r2SCAN+rVV10 predicts that a neutral Mg atom on Ga's site in clean cation-polar (A) GaAs(111)-2×2 surface (1.66 nm² cell) (remark: a carrier lies partly on the slab's underside) has a top-layer Mg Bader charge of 1.53 e, a Bader atomic charge of Mg in layer 3 of 1.59 e and a net atomic charge of Mg from Bader analysis, fifth atomic layer of 1.59 e.